First-principles data

Crystal, Space group, Case, Method, "Barrier to splitting gaseous H2 by a learned potential, which relaxed the structures [eV]"
PtCdSi, P4/nmm, (101) surface, "PET-MAD (on structures that it relaxed, not DFT)", 0.58